CrSO₄F in C2/c, No. 15 | r²SCAN+U | total magnetic moment per atom 0.00 μB per atom
V₁₁MnN₆H₂ in Imm2, No. 44 | r2SCAN meta-GGA | density 6.10 g/cc | E_compound − E_competing phases 93 meV/atom | cohesion energy 5.28 eV/atom | N(E_F) 0.45 per eV per atom